Calculated properties

crystal	space group	case	functional	result
ordered Mo3Sb0.5As0.5	Pm-3, #200	-	RPA@r2SCAN	mixing energy relative to Mo3As and Mo3Sb in the Pm-3n structure 16.47 meV/atom
MgFeAlO4	Imma, #74	neutral Fe_Mg, 28-atom cell, from the pure elements	r2SCAN	formation energy E_f 3.4 eV